Sc5Ag4In [P4/mmm], neutral Ag vacancy (site 2 of 2), 40-atom cell, from the pure elements by r2SCAN-L (remark: doubtful: it includes the strain energy of another functional's geometry) → defect formation energy 1.34 eV
HfTi2C2N [P3m1], neutral C vacancy (next to 6 Ti), 54-atom cell, from the pure elements by r2SCAN+rVV10+SOC (remark: doubtful: it includes the strain energy of another functional's geometry) → defect formation energy 1.45 eV